First-principles data

At the optB88-vdW//r2SCAN+rVV10 level, the reaction Ru(EtCp)2 → C14H17Ru* + H* (by C-H scission; Ru(EtCp)2 = bis(ethylcyclopentadienyl)ruthenium) at a full inhibitor layer of acetylacetone (enol) (bound by Hacac → C5H7O2* + ½ H2; 2.7 per nm²) on bare copper(111) (simulation cell cross-section 1.48 nm²) (remark: not checked against measurements; an unconfirmed saddle; the inhibitors move aside, over an unknown barrier) shows a transition-state energy (relative to the separated reactants) of 1.13 eV, an activation barrier (from the adsorbed state) of 2.02 eV and a shift of the transition-state energy by the inhibitor (inhibited less uninhibited surface, each at its best site) of 0.95 eV.
At the ωB97M-V//r2SCAN+rVV10 level, the reaction O-[C5H13O2Si]* + Hf(NMe2)4 → O-Hf(NMe2)3* + [C5H13O2Si]NMe2 (Hf(NMe2)4 = tetrakis(dimethylamido)hafnium) at a full inhibitor layer of trimethoxy(propyl)silane (bound by Si(nPr)(OMe)3 + H* → SiC5H13O2* + CH4O; 2.8 per nm²) on amorphous SiO2 with 4.1 OH per 100 Å² of surface (simulation cell cross-section 1.45 nm²) (remark: not checked against measurements; one patch of a glass that a learned potential made; the slab has a lower form) shows a transition-state energy (relative to the separated reactants) of 1.53 eV, an activation barrier (from the adsorbed state) of 2.29 eV, a reaction energy (from the separated reactants to the adsorbed products) of 0.39 eV and a reaction energy (from the separated reactants to the separated products) of 0.06 eV.
At the rev-vdW-DF2//r2SCAN+rVV10 level, the reaction Hf(NEtMe)4 → C12H31HfN4* + H* (by C-H scission; Hf(NEtMe)4 = tetrakis(ethylmethylamido)hafnium) at a full inhibitor layer of trimethoxy(propyl)silane (bound by Si(nPr)(OMe)3 → SiC6H15O3* + ½ H2; 1.9 per nm²) on bare Ru(0001) (1.57 nm² cell) (remark: not checked against measurements; an unconfirmed saddle; the inhibitors move aside, over an unknown barrier) shows a transition-state energy (relative to the separated reactants) of 0.53 eV, an activation barrier (from the adsorbed state) of 1.29 eV and a shift of the transition-state energy by the inhibitor (inhibited less uninhibited surface, each at its best site) of 3.24 eV.
At the optB88-vdW//r2SCAN+rVV10 level, the reaction [C4H9S]* + MoCl5 → Cl* + [C4H9S]MoCl4 at a full inhibitor layer of butanethiol (bound by BuSH + OH* → C4H9S* + H2O; 5.6 per nm²), less one molecule per cell, on OH-covered Cu2O(100) (5.6 bridging OH per nm²), a model for native Cu oxide (simulation cell cross-section 1.43 nm²) (remark: not checked against measurements; from a constrained structure, not a true saddle; the products lie above the transition state) shows a transition-state energy (relative to the separated reactants) of 0.15 eV.
At the r2SCAN+rVV10 level, the reaction HfCl4 → HfCl4* (between the inhibitors) at a full inhibitor layer of aniline (bound by aniline + OH* → C6H6N* + H2O; 3.6 per nm²) on wurtzite-type CoO(0001) surface with a bridging OH coverage of 5.7 nm⁻² (model of the native oxide of Co) (simulation cell cross-section 1.40 nm²) (remark: not checked against measurements; a lower path may exist; the top may be a constrained point on the way into the layer) shows a transition-state energy (relative to the separated reactants) of -0.67 eV and an activation barrier (from the adsorbed state) of 1.81 eV.
According to optB88-vdW//r2SCAN+rVV10, the reaction [CH3O3S]* + MoCl5 → Cl* + [CH3O3S]MoCl4* at a full inhibitor layer of methanesulfonic acid (bound by MeSO3H → CH3SO3* + ½ H2; 6.1 per nm²), less one molecule per cell, on bare tungsten(110) (simulation cell cross-section 1.48 nm²) (remark: not checked against measurements; the reference layer relaxed to a lower form) has a transition-state energy (relative to the separated reactants) of 0.02 eV, an activation barrier (from the adsorbed state) of 2.16 eV and a reaction energy (from the separated reactants to the adsorbed products) of -0.46 eV.
At the optB88-vdW//r2SCAN+rVV10 level, the reaction O-H* + HfCl4 → O-HfCl3* + HCl at a full inhibitor layer of (dimethylamino)trimethylsilane (bound by SiMe3(NMe2) + H* → SiC3H9* + C2H7N; 2.7 per nm²) on amorphous Al2O3 with 7.2 OH per 100 Å² of surface (simulation cell cross-section 1.11 nm²) (remark: not checked against measurements; one patch of a glass that a learned potential made; the slab has a lower form) shows a transition-state energy (relative to the separated reactants) of -0.12 eV, an activation barrier (from the adsorbed state) of 0.68 eV, a shift of the transition-state energy by the inhibitor (inhibited less uninhibited surface, each at its best site) of 1.40 eV, a reaction energy (from the separated reactants to the adsorbed products) of -0.30 eV and a reaction energy (from the separated reactants to the separated products) of -0.20 eV.
According to HSE06-D3(BJ)//r2SCAN+rVV10, the etch step (*Ge)2(*GeCl)SiCl + Cl(g) → (*Ge)2SiCl2 + *GeCl• (Cl• breaking the Si-Ge dimer bond, from the Si side; Ge in place of three of the site's Si neighbours) on Si(100)-(2×1), with one Cl on each dimer atom (1.18 nm² cell) (remark: this method missed its lab check on barriers; its electronic state is in doubt; other bonds change too; semilocal DFT tends to lower or remove radicals' barriers; the etchant has already bound at the start; the saddle may be that of another motion; without the halogen atom's spin-orbit coupling) has a transition-state energy (relative to the separated reactants) of -0.73 eV.
At the r2SCAN on r2SCAN+rVV10 geometries level, the reaction Si-O + H2 → Si-H + H-O of one molecule with one Si-O bond in non-crystalline Si2N2O (one site picked for a low-lying TS, d(Si–O) = 1.63 Å, ∠Si–O–Si = 120°, attacked Si bound to 3 O + 1 N, leaving O to 2 Si) (remark: barely checked against measurements; a learned potential made the glass; probably about 0.2 eV too low, to judge by coupled cluster on molecules; the attacked bond doesn't fully break) shows a transition-state energy (relative to the free gas and the empty glass) of 1.70 eV and an activation barrier (from the molecule's lowest state beside the bond) of 1.69 eV.
At the optB88-vdW//r2SCAN+rVV10 level, the reaction N-H* + Hf(OiPr)4 → N-Hf(OiPr)3* + iPrOH (Hf(OiPr)4 = tetraisopropoxohafnium) at a full inhibitor layer of acetic acid (bound by AcOH + NH2* → C2H3O2* + NH3; 4.3 per nm²) on amorphous Si3N4 with 4.3×10¹⁴ cm⁻² NH2 and 4.3×10¹⁴ cm⁻² NH (simulation cell cross-section 1.16 nm²) (remark: not checked against measurements; its edge-sharing tetrahedra may be unusually reactive; one patch of a glass that a learned potential made; the slab has a lower form) shows a transition-state energy (relative to the separated reactants) of 0.28 eV, a shift of the transition-state energy by the inhibitor (inhibited less uninhibited surface, each at its best site) of 1.55 eV, a reaction energy (from the separated reactants to the adsorbed products) of -0.10 eV and a reaction energy (from the separated reactants to the separated products) of 0.00 eV.
At the RPBE//r2SCAN+rVV10 level, the reaction Ta(NMe2)5 → TaC8H23N4* + C2H6N* + H* (in which further bonds part too; Ta(NMe2)5 = pentakis(dimethylamido)tantalum) on bare molybdenum(110) (simulation cell cross-section 1.12 nm²) (remark: r2SCAN+rVV10 missed its lab check on barriers; a lower path may exist; other bonds change too) shows a transition-state energy (relative to the separated reactants) of 2.08 eV.
According to HSE06-D3(BJ)//r2SCAN+rVV10, the reaction [C6H5S]* + Hf(NMe2)4 → NMe2* + [C6H5S]Hf(NMe2)3 (Hf(NMe2)4 = tetrakis(dimethylamido)hafnium) at a full inhibitor layer of benzenethiol (bound by PhSH + OH* → C6H5S* + H2O; 4.2 per nm²) on amorphous HfO2 with 6.7 OH per 100 Å² of surface (simulation cell cross-section 1.19 nm²) (remark: not checked against measurements; from a constrained structure, not a true saddle; one patch of a glass that a learned potential made) has a transition-state energy (relative to the separated reactants) of 1.59 eV and an activation barrier (from the adsorbed state) of 2.41 eV.